Calculated properties

Formula; Case; Theory; Remark; d(H–C) of the reacting pair at the TS [Å]; d(Ru–O) of the reacting pair at the TS [Å]; d(O–H) of the reacting pair at the TS [Å]; Reacting Ru-C distance at the transition state, shortest of 5 [Å]; Largest of 5 reacting Ru–C interatomic distances at the saddle point [Å]
model Ru native oxide: disordered RuO2 overlayer on Ru(0001), 3.8 OH per nm²; "reaction O-H* + Ru(EtCp)2 → O-Ru(EtCp)* + EtCpH (Ru(EtCp)2 = bis(ethylcyclopentadienyl)ruthenium) at a full inhibitor layer of acetylacetone (enol) (bound by Hacac + OH* → C5H7O2* + H2O; 2.5 per nm²), simulation cell cross-section 1.57 nm²"; r2SCAN+rVV10; one patch of a glass that a learned potential made; 1.31; 2.07; 1.26; 2.20; 3.06